First-principles data

DFT-LDA predicts that Y₂CoGa₈ [P4/mmm] (+2.4% biaxial strain in the (110) plane) has a density of states within about 0.4 eV of the Fermi level of 0.345 states/eV per atom, an energy relative to the unstrained cell of 11.43 meV/atom and a mean in-plane stress, positive in tension of 4.403 GPa.
rev-vdW-DF2 predicts that NbMo [Pm3̄m] has a density of states within about 0.4 eV of the Fermi level of 0.649 states/eV per atom.
GGA-PBEsol gives NbV₃O₈ [Cm] a density of states within about 0.4 eV of the Fermi level of 0.425 states/eV per atom and a spin polarisation near the Fermi level of 86.33 %.
rVV10 predicts that TaSiCSn [P3m1] has a density of states within about 0.4 eV of the Fermi level of 0.657 states/eV per atom.
GGA-PBE predicts that PdPtGeSi [Pm] (-3.6% uniaxial strain along [001], other dimensions held) has a density of states within about 0.4 eV of the Fermi level of 0.270 states/eV per atom, an energy relative to the unstrained cell of 16.12 meV/atom and a uniaxial stress, positive in tension of -9.253 GPa.
DFT-LDA predicts that CoAg₄Al₇ [P2/m] (at 4 GPa) has a density of states within about 0.4 eV of the Fermi level of 0.401 states/eV per atom.
rev-vdW-DF2 predicts that B₆N₅P [Cm] (-4.5% biaxial strain in the (001) plane, other dimensions held) has a density of states within about 0.4 eV of the Fermi level of 0.093 states/eV per atom and a mean in-plane stress, positive in tension of -22.80 GPa.
GGA-PBE gives HfTi₅C₃N₃ [Pm] (+4.5% shear strain between [001] and [010]) a density of states within about 0.4 eV of the Fermi level of 0.319 states/eV per atom, an energy relative to the unstrained cell of 12.53 meV/atom and a shear stress of 8.679 GPa.
GGA-PBEsol gives NbMo₂N₃ [P3̄m1] a density of states within about 0.4 eV of the Fermi level of 0.430 states/eV per atom.
GGA-PBE predicts that TiTa2Co9 [P4/mmm] has a density of states within about 0.4 eV of the Fermi level of 1.081 states/eV per atom.
GGA-PBEsol gives Co4B3 [C2/c] (at 2.5 GPa) (remark: doubtful: the average over energy may be far from the value at the Fermi level itself, and can even change the other way) a density of states within about 0.4 eV of the Fermi level of 0.914 states/eV per atom.
vdW-DF2 predicts that Mn₂Rh₂SbIn₃ [Pm] (on the lattice of Mn2Rh2SbBi3) has a density of states within about 0.4 eV of the Fermi level of 0.717 states/eV per atom and a largest spin moment on one atom of 3.826 μB.